- Cr₂Rh₃Zn(101) surface (P4/mmm), 11.3 Å film: vdW-DF-C09 (remark: doubtful) density of states within about 0.2 eV of the Fermi level 1.068 states/eV per atom, spin polarisation near the Fermi level 42.23 %, largest spin moment on one atom 2.504 μB
- Al₄AuPd (P4/mmm): DFT-r2SCAN density of states within about 0.2 eV of the Fermi level 0.333 states/eV per atom
- HfSc₅Zn₆(010) surface (Cmmm), 7.0 Å film: r2SCAN+SOC density of states within about 0.2 eV of the Fermi level 0.913 states/eV per atom
- AlTi₃(100) surface (Pmmn), 9.2 Å film: DFT-PBEsol density of states within about 0.2 eV of the Fermi level 1.295 states/eV per atom
- Pd (R3̄m): DFT-PBEsol density of states within about 0.2 eV of the Fermi level 2.242 states/eV per atom, mean Fermi velocity 2.364 10⁵ m/s
- CrGeTa, film with its surfaces parallel to the (101̄0) planes, about 12 Å thick (on the ordered crystal's own axes), with Nb for the outermost Ta: DFT-HSE06 density of states within about 0.2 eV of the Fermi level 0.295 states/eV per atom, spin polarisation near the Fermi level -21.04 %, largest spin moment on one atom 3.043 μB
- AgAuSc(110) surface (I4mm), 9.9 Å film: DFT-PBEsol density of states within about 0.2 eV of the Fermi level 0.580 states/eV per atom
- B2 TcV(110) surface, 8.5 Å film: v2-sregTM density of states within about 0.2 eV of the Fermi level 0.875 states/eV per atom
- Co₂Hf₂In, film with its surfaces parallel to the (100) planes, about 7 Å thick (on the ordered crystal's own axes): DFT-r2SCAN density of states within about 0.2 eV of the Fermi level 0.741 states/eV per atom
- Heusler Co₂FeGa(110) surface, 6.0 Å film: DFT-HSE06 density of states within about 0.2 eV of the Fermi level 0.245 states/eV per atom, spin polarisation near the Fermi level -1.72 %, largest spin moment on one atom 3.301 μB
- AgAuCu₂ (Pmmm): r2SCAN+SOC density of states within about 0.2 eV of the Fermi level 0.266 states/eV per atom, mean Fermi velocity 10.39 10⁵ m/s
- Ga₂Pt₂ScZn₂ (R3̄m): LDA (VWN) density of states within about 0.2 eV of the Fermi level 0.463 states/eV per atom
- Co3CuAl4 (P2/m): DFT-r2SCAN density of states within about 0.2 eV of the Fermi level 0.507 states/eV per atom
- B₂Nb₄SSn (P6̄m2): DFT-r2SCAN density of states within about 0.2 eV of the Fermi level 0.376 states/eV per atom
- Zr3MoAl2N2 (P3m1), (11-20) surface, 6.4 Å film: r2SCAN+D3(BJ)-ATM density of states within about 0.2 eV of the Fermi level 0.579 states/eV per atom
- ordered Ta₀.₅Nb₀.₅C(001) surface (I4₁/amd), 11.1 Å film: DFT-PBEsol density of states within about 0.2 eV of the Fermi level 0.354 states/eV per atom
- La5P4S (I4/mmm), (100) surface, 8.4 Å film: DFT-HSE06 (remark: doubtful) density of states within about 0.2 eV of the Fermi level 0.268 states/eV per atom
- Ca₂MgNi₂ (Immm): r2SCAN+rVV10 density of states within about 0.2 eV of the Fermi level 0.468 states/eV per atom
- Ag₅MgPd₆(010) surface (Cmmm), 18.0 Å film: DFT-r2SCAN density of states within about 0.2 eV of the Fermi level 0.433 states/eV per atom
- Co₂Cu₂Pt(110) surface (Immm), 6.3 Å film: optPBE-vdW density of states within about 0.2 eV of the Fermi level 1.047 states/eV per atom, spin polarisation near the Fermi level -64.14 %, largest spin moment on one atom 1.724 μB
- AgAl₂Cu₄, film with its surfaces parallel to the (100) planes, about 8 Å thick (on the ordered crystal's own axes): optB88-vdW density of states within about 0.2 eV of the Fermi level 0.325 states/eV per atom
- AsBaF(001) surface (Cmcm), 4.3 Å film: DFT-PBEsol density of states within about 0.2 eV of the Fermi level 0.952 states/eV per atom
- AgPt, film with its surfaces parallel to the (110) planes, about 8 Å thick ({100} on the underlying cubic axes), with Cd for the outermost Ag: DFT-PBEsol (remark: doubtful) density of states within about 0.2 eV of the Fermi level 0.701 states/eV per atom
- Al₅Cu(110) surface (Pmmm), 11.2 Å film: DFT-HSE06 (remark: doubtful) density of states within about 0.2 eV of the Fermi level 0.347 states/eV per atom
- D019 Co3Pt (P63/mmc), (0001) surface, 6.1 Å film: DFT-PBEsol (remark: doubtful) density of states within about 0.2 eV of the Fermi level 0.950 states/eV per atom, spin polarisation near the Fermi level -59.24 %
- AsCuGeZr(100) surface (P4/nmm), 5.5 Å film: DFT-PBEsol density of states within about 0.2 eV of the Fermi level 0.666 states/eV per atom
- Mg5ZnGa4 (P4/mmm): DFT-PBEsol density of states within about 0.2 eV of the Fermi level 0.348 states/eV per atom
- MoPt₂(110) surface (Immm), 6.8 Å film: DFT-r2SCAN density of states within about 0.2 eV of the Fermi level 0.779 states/eV per atom
- AgRu (R3̄m): vdW-DF3-opt1 density of states within about 0.2 eV of the Fermi level 1.355 states/eV per atom, mean Fermi velocity 3.607 10⁵ m/s
- Bi2Te3-type In₂Te₃, 2D sheet, 3 layers: r2SCAN+D3(BJ) (remark: doubtful) density of states within about 0.2 eV of the Fermi level 0.269 states/eV per atom
- BaBiF₂Sr(100) surface (I4mm), 6.2 Å film: DFT-HSE06 (remark: doubtful) density of states within about 0.2 eV of the Fermi level 0.187 states/eV per atom
- Co₃Ni (Pmmn): rev-vdW-DF2 density of states within about 0.2 eV of the Fermi level 0.722 states/eV per atom, spin polarisation near the Fermi level -56.38 %, largest spin moment on one atom 1.606 μB